Task: estimate the r2SCAN+rVV10 result for a top Ga atom (originally bonded to 3 O) carrying 1 hfac (the surface has 1 H on its O atoms) on bare β-Ga2O3(010) (1.37 nm² cell) (remark: a state may be metastable; the surface is metastable, as it has a lower form).
Answer: Δz of the Ga atom (positive outward) 0.12 Å